Calculations on Ca3Ag3AsP2 [P-62m] with GGA-PBEsol yield a formation enthalpy of -0.81 eV per atom.
Calculations on NaS₂Y [R3̄m, No. 166] with GGA-PBEsol yield a formation enthalpy of -1.89 eV per atom.